Simulation summary

| compound | space group | case | functional | remark | electron band mass [mₑ] |
|---|---|---|---|---|---|
| Sr2HfTiO6 | I4/m | +1.2% biaxial strain in the (001) plane | DFT (PBE) | doubtful | 0.78 |